First-principles data

Q: What does PBEsol give for HfNb2Rh6Zn3 (Immm) (remark: doubtful: the cell and its end members may not have kept one structure)?
A: The E_mix (ref. HfRh₂Zn and NbRh₂Zn, both Fm3̄m) is -4.560 meV atom⁻¹.